compound	symmetry	system	method	remark	result
4H-SiC	-	N_C-Al_Si associate, 4H polytype, charge 0, on the Si site with 4 C at 1.88 to 1.89 Å and the C site with 4 Si at 1.88 to 1.90 Å, atom: C with 3 Si at 1.84 to 1.86 Å and 1 Al at 1.96 Å, 2.0 Å from the defect	r2SCAN ΔSCF	such values missed their lab check	core-level C 1s binding-energy shift (relative to the same site in the perfect crystal) -0.61 eV; core-level C 1s binding-energy shift (relative to the mean over C's sites in the perfect crystal) -0.64 eV; initial-state part of the C 1s shift (relative to the same site in the perfect crystal) -0.64 eV; final-state (screening) part of the C 1s shift (relative to the same site in the perfect crystal) 0.03 eV
rhombohedral LaAlO3	-	H_i-Sr_La associate, charge 0, atom: Al with 6 O at 1.81 to 2.06 Å, 2.0 Å from the defect	r2SCAN ΔSCF	such values missed their lab check, which had only other elements	core-level Al 2p binding-energy shift (relative to the perfect crystal) 0.24 eV; initial-state part of the Al 2p shift (relative to the perfect crystal) 0.24 eV; final-state (screening) part of the Al 2p shift (relative to the perfect crystal) 0.00 eV
N(CH3)3 adsorbate on Ni2Al3(10-11), Al-terminated	-	-	r2SCAN+rVV10//rev-vdW-DF2	the same calculation in rev-vdW-DF2 missed its lab check on binding energies	harmonic free energy of adsorption at 10 Pa (200 °C) 0.10 eV; harmonic free energy of adsorption at 10 Pa (300 °C) 0.35 eV; harmonic free energy of adsorption at 10 Pa (400 °C) 0.60 eV
α-cristobalite SiO2(101) with 4.9 single silanols per nm²	-	reaction O-H* + SiH3Cl → O-SiH3* + HCl (first ligand exchange), 1.63 nm² cell	HSE06-D3(BJ)//r2SCAN+rVV10	r2SCAN+rVV10 missed its lab check on barriers	activation barrier (from the adsorbed state) 0.82 eV; transition-state energy (relative to the separated reactants) 0.37 eV; reverse barrier (from the adsorbed products) 0.75 eV; overall barrier (largest rise from any state to a later one, desorption included) 0.82 eV
cubic BN	F-43m	B_i, M_tot = 0 μ_B at q = +1, M_tot = 1 μ_B at q = 0, metastable state at q = 0	DD-r2SCAN	-	transition level above valence band (+1/0) 4.89 eV; transition level below conduction band (+1/0) 1.79 eV
gaseous SnH2(vinyl)	-	name: dihydrido(vinyl)tin	G0W0@ωB97X-D3(BJ)//ωB97X-D3(BJ)	not checked against measurements	binding energy of occupied level 1 (counted from the highest, with levels of like energy grouped) 8.0 eV; binding energy of occupied level 2 (counted from the highest, with levels of like energy grouped) 10.4 eV; binding energy of occupied level 3 (counted from the highest, with levels of like energy grouped) 10.7 eV; binding energy of occupied level 4 (counted from the highest, with levels of like energy grouped) 11.1 eV; binding energy of occupied level 5 (counted from the highest, with levels of like energy grouped) 11.5 eV; binding energy of occupied level 6 (counted from the highest, with levels of like energy grouped) 11.8 eV
glassy Y2Si2O7	-	one Kr atom, at one cell's bottleneck, in a ring of 2 Y, 5 Si and 7 O atoms, centred 1.41 Å from the nearest atom of the undisturbed glass, closest contact Kr to O 2.57 Å, at the transition state	r2SCAN+rVV10	a learned potential made the glass; bonds of the glass change; a lower path may be missing	harmonic wavenumber of the guest with the glass held still (highest mode) 200 cm-1; harmonic wavenumber of the guest with the glass held still (2nd highest mode) 100 cm-1
three-coordinated Si defect (2 × N, 1 × O neighbors) near the interface of Si(001) with Si4O5N2	-	1.9 Å into the amorphous Si4O5N2 from interface 1, total charge 0, reaction: Si-F + H2O → Si-OH + HF	r2SCAN+rVV10 + transition-state theory with a kT/h prefactor	one path at one site in one model; not checked against measurements	log10 of the zero-point-corrected forward rate per second (at 125 °C) -10.6; log10 of the zero-point-corrected forward rate per second (at 400 °C) -0.7; log10 of the zero-point-corrected reverse rate per second (at 125 °C) -7.2; log10 of the zero-point-corrected reverse rate per second (at 400 °C) 1.3
inward diffusion of P at the Mo/Si-terminated tetragonal MoSi2(110) surface	-	1.9 P/nm², surface → subsurface (2.15–4.3 Å), most stable sites	rev-vdW-DF2 + harmonic transition-state theory	not checked against measurements; a lower route may have been missed; the saddle leads to a state with a displaced host atom	log10 of the rate constant in s⁻¹ (200 °C) -59.7; log10 of the rate constant in s⁻¹ (300 °C) -47.2; log10 of the rate constant in s⁻¹ (400 °C) -38.4
bare wurtzite ZnO(10-10)	-	reaction MeOH → OMe* + H* (dissociative adsorption), 1.34 nm² cell	r2SCAN+rVV10	-	H-O distance at the transition state (a bond that the reaction forms) 1.21 Å; O-Zn distance at the transition state (a bond that the reaction forms) 1.96 Å; H-O distance at the transition state (a bond that the reaction breaks) 1.23 Å; lower bound on the transition state's imaginary frequency 839 cm-1
reaction Si2H6* → 2 SiH3* on Ru/Si-terminated CsCl-type RuSi(110) precovered with 3.1 PF3 per nm²	-	supercell area of 0.97 nm²	rev-vdW-DF2	this method missed its lab check on clean surfaces' barriers; the barrier may be too low, as DFT didn't follow the whole path	reverse activation barrier from the separately adsorbed products 1.27 eV; energy of the transition state relative to the gas-phase reactant -1.24 eV; energy of the transition state less that on the clean surface, both relative to the gas 0.65 eV
amorphous In-Zn oxide (In:Zn = 2:1)	-	O atom (bonded to 3 In and 1 Zn; 3.50 Å from the defect) at an O vacancy holding two H (charge +2; as one H on metal and a hydroxyl; the missing O was bonded to 1 In and 2 Zn; nearest metals Zn at 1.7 Å, In at 2.1 Å, Zn at 2.5 Å, In at 3.4 Å and In at 3.5 Å)	DFT-r2SCAN	such values missed their lab check; a learned potential made the glass	quadrupole coupling C_Q of ¹⁷O 1.27 MHz; field-gradient asymmetry η 0.53
clean NiSi(010) surface (indexed in Pnma with b as the shortest axis)	-	Zn atom (bonded to 2 C, and to 2 Ni and Si of the surface) of intact adsorbed ZnEt2, adsorbed at an areal density of 0.44/nm²	r2SCAN ΔSCF on r2SCAN+rVV10 geometries	its lab check passed, but had no case like this; the thin slab distorts; the surface is metastable, as it has a lower form; its calibration, in a metal, may not carry over; at best metastable, as a reacted form is lower	core-level Zn 2p3/2 binding energy (from the Fermi level, calibrated to one measured line) 1021.40 eV
HfZrO4	Pc	W_Hf-Ga_Hf associate, polar orthorhombic phase, Hf and Zr in alternate (001) planes, charge -2, spin 3/2, about C1 symmetry, nucleus: Zr with 7 O at 2.04 to 2.25 Å, 3.43 Å from the atom with the most spin	PBEsol on HSE06 geometries	hardly checked against measurements for such a metal; the isotropic part is numerically unsure by about 3 MHz; the isotropic part lacks core polarization	isotropic ⁹¹Zr hyperfine coupling a -6.34 MHz
the reaction Al(hfac)Cl* → Al(hfac)* + Cl* on Al/Cu-terminated θ-CuAl2(101)	-	hfac: hexafluoroacetylacetonate	harmonic transition-state theory on rev-vdW-DF2	this method missed its lab check on barriers	log10 of the forward rate constant in s⁻¹ (200 °C) 6.9; log10 of the forward rate constant in s⁻¹ (300 °C) 8.0; log10 of the forward rate constant in s⁻¹ (400 °C) 8.7; log10 of the backward rate constant in s⁻¹ (300 °C, per site at unit coverages) 10.9
bismuth diffusion along the Σ5 (310)[001] symmetric tilt grain boundary in fcc rhodium	-	-	RPBE	the same calculation in r2SCAN missed its lab check; may depend on the cell's width	migration barrier of the Bi interstitial or interstitialcy (along [001]) 1.25 eV; migration barrier of the Bi interstitial or interstitialcy (along [1-30]) 1.30 eV